Relaxed structures from a DFT study of an N vacancy near the interface of HfO2 on GaN(0001)

They can include metastable forms and reference structures, such as a clean host or a free molecule. Learned potentials proposed many of the starting structures, and made any amorphous part.

A periodic cell (Ga150H8Hf72N149O146, charge -1), relaxed in HSE06:
525
Lattice="11.037 11.47 0 -11.92 11.47 0 0.3635 -0.1144 23.3649" pbc="T T T"
N -2.521 2.615 0.093
N 2.563 3.994 0.12
N -6.568 6.418 0.134
N -1.161 7.919 0.135
N -10.472 10.268 0.123
N -5.189 11.911 0.085
N 6.285 11.909 0.085
N -2.97 14.102 0.089
N -6.151 14.879 0.087
N 5.355 14.895 0.082
N 2.139 15.503 0.12
N -1.665 19.36 0.098
N 0.577 1.602 0.197
N -0.499 4.733 0.15
N 4.851 6.429 0.168
N 1.798 7.06 0.157
N -4.437 8.654 0.233
N 6.995 8.652 0.216
N -7.287 9.366 0.228
N 4.159 9.364 0.222
N 0.146 13.177 0.16
N -0.947 16.234 0.151
N 1.414 18.523 0.176
N -3.441 5.665 0.28
N -2.132 10.947 0.311
N 9.336 10.938 0.337
N 3.255 12.526 0.349
N -3.928 17.134 0.287
N -8.246 12.466 0.373
Ga 4.36 4.597 0.737
Ga 2.815 10.669 0.711
Ga 3.946 16.075 0.728
Ga 0.118 19.916 0.71
Ga -3.101 20.558 0.728
Ga -0.741 2.923 0.832
Ga -3.911 3.816 0.789
Ga 1.254 5.287 0.818
Ga -1.612 6.141 0.845
Ga 0.621 8.653 0.771
Ga -2.602 9.087 0.779
Ga -8.665 10.611 0.773
Ga -3.418 12.334 0.783
Ga 8.049 12.328 0.793
Ga -1.191 14.434 0.826
Ga -4.378 15.279 0.785
Ga 0.817 16.763 0.816
Ga -2.096 17.604 0.83
Ga -7.901 7.636 0.911
Ga 3.485 7.642 0.947
Ga -5.608 10.089 0.857
Ga 5.837 10.096 0.857
Ga -0.309 11.466 0.892
Ga -6.52 13.116 0.872
Ga 4.974 13.14 0.87
Ga -9.671 13.685 0.911
Ga 1.822 13.722 0.901
Ga -4.819 6.881 0.962
Ga 6.608 6.881 0.966
Ga -11.807 11.399 0.994
N 4.431 4.583 2.733
N 2.759 10.713 2.705
N -3.431 12.226 2.748
N 4.008 16.064 2.728
N 0.071 19.871 2.715
N -3.048 20.607 2.73
N -0.807 2.977 2.8
N -3.906 3.811 2.761
N 1.341 5.277 2.771
N -1.716 6.053 2.789
N -7.89 7.633 2.835
N -2.471 9.075 2.77
N -5.605 9.969 2.811
N 5.806 9.973 2.804
N -8.73 10.665 2.767
N -0.364 11.452 2.805
N 8.021 12.226 2.758
N -6.529 13.015 2.806
N 4.945 13.027 2.801
N -9.646 13.719 2.845
N 1.836 13.757 2.831
N -1.243 14.494 2.794
N -4.349 15.292 2.758
N 0.91 16.806 2.775
N -2.161 17.585 2.786
N -4.799 6.862 2.864
N 6.616 6.867 2.867
N 3.426 7.63 2.869
N -0.812 22.879 2.891
Ga 0.965 10.037 3.127
Ga -2.584 2.528 3.416
Ga 2.688 4.058 3.416
Ga -0.404 4.772 3.424
Ga -3.458 5.581 3.442
Ga 4.808 6.361 3.437
Ga -4.272 8.658 3.424
Ga 7.115 8.671 3.417
Ga -7.389 9.424 3.411
Ga 4.013 9.42 3.393
Ga -10.485 10.142 3.429
Ga -2.123 10.894 3.388
Ga 9.308 10.911 3.414
Ga -5.186 11.747 3.428
Ga 6.259 11.743 3.427
Ga -8.299 12.449 3.411
Ga 3.167 12.465 3.394
Ga 0.072 13.224 3.441
Ga -3.014 14.007 3.404
Ga -6.128 14.817 3.398
Ga 5.355 14.814 3.399
Ga 2.257 15.551 3.406
Ga -0.845 16.287 3.416
Ga -3.925 17.071 3.43
Ga 4.461 17.819 3.439
Ga 1.361 18.59 3.404
Ga -1.7 19.373 3.387
Ga 0.508 1.74 3.471
Ga 1.542 7.107 3.499
Ga -1.062 7.768 3.494
N 0.941 10.104 5.241
N -2.149 10.919 5.349
N 3.154 12.453 5.346
N 0.499 1.752 5.413
N 2.703 4.052 5.378
N -0.393 4.8 5.397
N -3.472 5.579 5.397
N 4.903 6.352 5.383
N -4.344 8.646 5.379
N 7.127 8.649 5.374
N -7.424 9.406 5.369
N 4.042 9.398 5.354
N 9.324 10.923 5.371
N -5.21 11.711 5.372
N 6.257 11.706 5.371
N -8.311 12.455 5.364
N 0.059 13.222 5.384
N -3.02 13.998 5.369
N 8.453 13.988 5.382
N -6.117 14.781 5.354
N 5.357 14.775 5.356
N 2.264 15.539 5.365
N -0.83 16.289 5.38
N -3.912 17.065 5.382
N 4.473 17.825 5.385
N 1.374 18.586 5.369
N -1.704 19.357 5.359
N 0.517 21.627 5.385
N 1.821 7.078 5.462
N -1.295 7.858 5.459
Ga 2.683 10.652 5.933
Ga -0.36 11.399 5.932
Ga 2.279 2.259 5.988
Ga -0.823 3.028 6.043
Ga 4.469 4.572 5.996
Ga 1.37 5.307 6.043
Ga -4.793 6.869 6.015
Ga 6.67 6.87 6.003
Ga 3.576 7.624 6.01
Ga 0.488 8.37 6.016
Ga -2.589 9.149 6.035
Ga 8.886 9.148 6.023
Ga -5.662 9.921 5.999
Ga 5.794 9.919 5.994
Ga -8.75 10.672 5.998
Ga 11.094 11.43 6
Ga -3.443 12.203 6.001
Ga 8.016 12.201 6.015
Ga -6.541 12.981 5.97
Ga 4.92 12.973 5.964
Ga 1.833 13.735 5.964
Ga -1.256 14.503 6.018
Ga -4.346 15.274 5.991
Ga 7.126 15.264 6.003
Ga 4.034 16.043 5.992
Ga 0.934 16.804 6.006
Ga -2.144 17.575 6.008
Ga 3.144 19.1 6.001
Ga 0.053 19.852 6.018
Ga -1.709 6.078 6.051
N 2.279 2.26 7.936
N 4.486 4.567 7.941
N 5.796 9.909 7.946
N -8.762 10.673 7.947
N 2.702 10.667 7.904
N -0.378 11.441 7.91
N -6.535 12.962 7.912
N 4.937 12.958 7.906
N 1.835 13.738 7.912
N -4.337 15.268 7.945
N 4.045 16.04 7.936
N -0.814 3.034 8.02
N 1.372 5.313 8.01
N -1.71 6.082 8.011
N -4.803 6.871 7.979
N 6.672 6.871 7.968
N 3.581 7.623 7.978
N 0.483 8.381 7.988
N -2.594 9.159 7.997
N 8.887 9.153 7.983
N -5.676 9.91 7.952
N 11.091 11.446 7.955
N -3.45 12.192 7.958
N 8.02 12.187 7.971
N -1.25 14.513 7.995
N 7.138 15.26 7.957
N 0.937 16.803 7.974
N -2.146 17.571 7.973
N 3.137 19.095 7.964
N 0.043 19.851 7.978
Ga -8.299 12.465 8.539
Ga 3.166 12.456 8.509
Ga -6.114 14.742 8.533
Ga 5.358 14.737 8.532
Ga 2.283 15.513 8.536
Ga 0.531 1.742 8.599
Ga 2.728 4.038 8.557
Ga -3.485 5.585 8.6
Ga 4.903 6.353 8.597
Ga 1.815 7.115 8.601
Ga -1.287 7.877 8.641
Ga -4.355 8.661 8.639
Ga 7.117 8.66 8.629
Ga -7.433 9.408 8.595
Ga 4.032 9.411 8.581
Ga 0.937 10.177 8.553
Ga -2.117 10.929 8.623
Ga 9.349 10.924 8.641
Ga -5.225 11.684 8.58
Ga 6.243 11.68 8.581
Ga 0.089 13.207 8.565
Ga -3.029 13.972 8.57
Ga 8.443 13.966 8.591
Ga -0.828 16.312 8.628
Ga -3.92 17.064 8.578
Ga 4.463 17.823 8.595
Ga 1.376 18.589 8.604
Ga -1.727 19.349 8.642
Ga 0.499 21.65 8.565
Ga -0.391 4.832 8.662
N 3.192 12.469 10.437
N 2.764 4.029 10.493
N -3.509 5.578 10.55
N 4.024 9.416 10.543
N 0.932 10.194 10.491
N -5.22 11.668 10.528
N 6.253 11.665 10.528
N -8.277 12.474 10.464
N 0.12 13.228 10.544
N -3.03 13.951 10.543
N -6.106 14.72 10.46
N 5.367 14.719 10.458
N 2.318 15.502 10.474
N -3.942 17.055 10.529
N 0.493 21.665 10.5
N 0.564 1.758 10.574
N 4.877 6.35 10.565
N 1.794 7.11 10.592
N -1.296 7.874 10.607
N -4.368 8.672 10.592
N 7.11 8.674 10.585
N -7.45 9.414 10.551
N -2.099 10.936 10.592
N 9.374 10.933 10.607
N 8.444 13.945 10.564
N -0.819 16.323 10.641
N 4.434 17.821 10.562
N 1.354 18.585 10.588
N -1.734 19.348 10.6
N -0.379 4.846 10.671
Ga -4.372 15.252 11.045
Ga 2.369 2.26 11.131
Ga -0.811 3.017 11.08
Ga 4.526 4.523 11.121
Ga 1.466 5.274 11.136
Ga -4.817 6.89 11.149
Ga 6.665 6.89 11.14
Ga 0.465 8.444 11.112
Ga -8.773 10.715 11.086
Ga 2.701 10.715 11.073
Ga 4.941 12.954 11.142
Ga 1.923 13.73 11.104
Ga -1.247 14.492 11.052
Ga 7.098 15.244 11.062
Ga 4.078 15.993 11.114
Ga 1.023 16.745 11.125
Ga 0.024 19.917 11.117
Ga 3.56 7.654 11.182
Ga -0.342 11.448 11.239
Ga -3.477 12.137 11.157
Ga 7.992 12.131 11.174
Ga -6.524 12.957 11.161
Ga 3.122 19.123 11.187
Ga -1.783 6.117 11.304
Ga -2.601 9.16 11.331
Ga 8.874 9.154 11.336
Ga -5.708 9.937 11.267
Ga 5.764 9.936 11.266
Ga 11.136 11.445 11.257
Ga -2.22 17.588 11.292
O -0.888 2.776 12.928
H 8.853 9.243 12.891
H -2.626 9.262 12.887
O -8.975 11.027 12.868
O 2.5 11.026 12.856
O 4.9 12.751 12.942
O -1.326 14.259 12.902
O 7.069 15.138 12.933
O -4.406 15.151 12.914
O -7.119 15.69 12.948
O 4.357 15.7 12.94
O 1.617 16.74 12.935
O 2.501 2.387 13.025
O 2.059 5.265 12.95
O -5.073 6.892 12.991
O 6.411 6.888 12.983
O 0.634 8.624 12.988
O -6.558 12.741 12.963
O 2.054 13.856 13
O 0.191 20.1 12.989
O 0.334 0.081 13.126
O -2.22 6.235 13.08
O 3.392 7.862 13.07
O -5.833 9.921 13.128
O 5.642 9.913 13.129
O -0.109 11.554 13.109
O -3.617 12.085 13.083
O 7.854 12.07 13.101
O -2.657 17.716 13.066
O 2.954 19.333 13.072
Hf 1.537 7.044 13.888
Hf -3.104 13.94 13.891
Hf 8.37 13.927 13.909
Hf 1.098 18.52 13.884
Hf 0.695 1.93 13.991
Hf 0.253 13.403 13.965
Hf -5.043 5.097 14.091
Hf -5.484 16.566 14.082
Hf -6.339 8.037 14.184
Hf 5.145 8.039 14.171
Hf -8.004 12.297 14.173
Hf 3.469 12.302 14.157
Hf 3.344 4.344 14.34
Hf -10.249 10.2 14.338
Hf 1.226 10.203 14.322
Hf 2.9 15.816 14.33
O 4.704 6.035 14.607
Hf -4.602 11.087 14.614
Hf 6.888 11.072 14.646
O 4.266 17.502 14.618
O -0.035 5.989 14.694
O -0.478 17.462 14.676
Hf -2.045 6.179 15.015
O -4.669 9.012 14.986
O 6.826 8.995 14.978
O -2.937 15.578 15.037
Hf -2.485 17.665 15.003
O -2.488 4.088 15.056
O 1.423 12.278 15.138
O 1.487 3.417 15.2
O -8.394 10.461 15.172
O 3.076 10.462 15.162
O -10.044 12.278 15.152
O 1.046 14.886 15.177
O -1.461 13.309 15.336
O -1.017 1.827 15.364
O 2.415 5.914 15.426
O 3.526 14.004 15.449
O 1.98 17.384 15.406
O 1.451 8.283 15.471
O -6.348 11.858 15.55
O 5.123 11.867 15.531
O -4.176 13.193 15.501
O 7.307 13.168 15.52
O -7.946 14.002 15.462
O 1.017 19.759 15.464
O -4.042 6.285 15.564
O -4.482 17.773 15.567
O -0.163 10.16 15.775
O -5.898 15.563 15.769
O 5.583 15.555 15.779
O -0.581 21.636 15.809
O -2.943 10.741 15.861
O 8.553 10.719 15.874
O -7.19 8.379 16.108
O 4.292 8.389 16.094
O -1.794 7.942 16.218
O -2.225 19.41 16.24
Hf 0.698 4.951 16.337
Hf 0.26 16.418 16.309
Hf 7.838 8.845 16.667
Hf -3.639 8.874 16.662
Hf 10.281 11.648 16.682
Hf -1.195 11.664 16.658
Hf -5.911 13.698 16.701
Hf 5.573 13.695 16.698
Hf 4.196 10.4 16.842
Hf -2.099 3.139 16.906
O -1.494 5.259 16.87
Hf -7.288 10.383 16.863
Hf -2.556 14.62 16.884
O -1.935 16.748 16.852
Hf 2.988 7.14 16.987
Hf 2.083 13.693 17.04
Hf 2.547 18.58 17.003
O -5.249 10.164 17.149
O 6.246 10.188 17.111
Hf -9.398 13.691 17.055
Hf -0.01 8.594 17.158
Hf -0.42 20.054 17.184
O 4.649 5.854 17.298
O 2.003 15.823 17.342
O 4.221 17.332 17.324
O 2.426 4.355 17.372
Hf -4.792 5.462 17.427
Hf -5.255 16.94 17.405
O 0.708 6.601 17.519
O 0.408 12.678 17.547
O 0.328 18.065 17.463
O 0.853 1.194 17.56
O -0.087 3.579 17.59
O -4.383 14.942 17.573
O 7.102 14.92 17.579
O -0.544 15.063 17.563
O -8.363 11.994 17.71
O 3.12 11.995 17.692
O -4.542 7.501 17.898
O 6.863 7.514 17.899
O 2.05 8.9 17.851
O 1.638 20.365 17.863
O -2.128 12.922 18
O 9.367 12.912 18.041
O -7.494 14.309 18.108
O 3.974 14.291 18.116
O -0.849 10.21 18.16
O -1.302 21.669 18.188
O 5.679 12.383 18.343
O -5.801 12.397 18.351
O -3.277 9.583 18.668
O 8.181 9.556 18.677
Hf 3.823 4.753 18.808
O -3.063 5.793 18.839
O 4.439 9.806 18.817
Hf 3.388 16.199 18.813
Hf -1.55 17.132 18.845
O -3.505 17.333 18.812
Hf -1.092 5.654 18.869
O -7.055 9.849 18.858
O 3.086 6.742 19.043
O -1.092 7.675 19.117
O 2.628 18.184 19.075
O -1.309 19.136 19.109
Hf 0.055 2.262 19.199
Hf -5.098 10.569 19.172
Hf 6.375 10.562 19.155
Hf -0.408 13.762 19.174
O -6.051 16.333 19.245
O 5.427 16.311 19.249
O 2.132 2.728 19.327
O 1.635 14.265 19.331
O -1.372 3.748 19.644
Hf -7.583 12.623 19.615
Hf 3.905 12.607 19.617
O -1.856 15.231 19.609
Hf -3.535 7.601 19.717
Hf -8.611 8.902 19.727
Hf 2.852 8.916 19.699
Hf -4.105 19.067 19.752
Hf -1.821 10.48 19.93
Hf 9.652 10.464 19.947
O -0.072 0.558 20.312
O 2.398 10.769 20.251
O -0.564 12.066 20.275
O -5.017 8.919 20.44
O -9.142 10.689 20.368
O -3.563 11.64 20.424
O 7.928 11.622 20.424
O 6.405 8.933 20.476
O -6.202 11.534 20.741
O 5.288 11.525 20.728
O -6.371 13.974 20.696
O 5.142 13.966 20.698
O 1.393 5.117 20.769
O 1.359 7.884 20.827
O 0.93 16.624 20.85
O 0.963 19.375 20.909
O -2.864 20.165 20.946
O 3.919 4.715 20.965
O -2.423 8.762 21.021
O 3.477 16.167 20.959
O -1.382 5.926 21.076
O -7.436 7.919 21.132
O 3.982 7.929 21.132
O -1.861 17.385 21.051
O -4.567 6.464 21.188
O -0.268 9.878 21.15
Hf -5.777 15.873 21.156
Hf 5.738 15.87 21.158
O -5.078 17.93 21.212
O 0.202 2.85 21.297
Hf -0.622 7.865 21.345
O -8.964 12.946 21.327
O 2.544 12.997 21.29
O -0.284 14.34 21.266
O -3.989 14.884 21.269
O 7.517 14.881 21.275
Hf -1.042 19.292 21.285
O -0.771 21.333 21.262
Hf 2.145 3.347 21.45
Hf 2.629 6.456 21.484
Hf 1.044 11.461 21.501
Hf -4.818 12.805 21.492
Hf 6.676 12.803 21.489
Hf 1.658 14.83 21.47
Hf 2.249 17.91 21.492
Hf -10.471 11.407 21.615
Hf -1.461 3.946 21.684
Hf -1.941 15.415 21.658
Hf -5.66 8.033 22.078
Hf 5.732 8.043 22.119
H -3.194 5.784 22.656
H -1.717 10.792 22.664
H 9.811 10.822 22.693
H -7.942 12.454 22.722
H 3.555 12.528 22.7
H -3.674 17.256 22.663
N 1.417 10.321 23.267
